First-principles data

Crystal & Symmetry & System & Method & Remark & C$_Q$(⁹¹Zr) [MHz] \\
\hline
monoclinic zirconia & P2$_1$/c & Tc$_{Zr}$ center, charge 0, spin 3/2, about C1 symmetry, nucleus: Zr with 7 O at 2.05 to 2.26 Å, 3.19 Å from the atom with the most spin & r2SCAN on HSE06 geometries & not checked against measurements & -19.9 \\